r2SCAN+D3(BJ) run on Ta4Se3S5 (space group P3m1), on the lattice of Pd4Se3S5 (remark: doubtful: a control may not isolate what it is meant to, or may not be quite as described; without LO-TO splitting) finished: highest Γ-point phonon frequency = 431 cm-1
LDA run on Ge3PbC4 (space group Pm) finished: formation energy from the elements = 0.90 eV/atom
PBEsol run on Mg2AuRh (space group P4/mmm) finished: formation energy from the elements = -0.54 eV/atom
r2SCAN run on Sr6Mg3ZnCu2 (space group Cmmm) finished: calculated VBM–CBM gap = 0.00 eV